Simulation summary

r2SCAN meta-GGA run on Ge solute atom at the [001] symmetric tilt Σ5 (310) grain boundary in face-centred cubic Rh, lowest-energy interstitial site, one solute atom per 0.91 nm² (remark: this method missed its lab check) finished: energy of the segregated solute minus that of the solute on a substitutional site in bulk Rh = -0.19 eV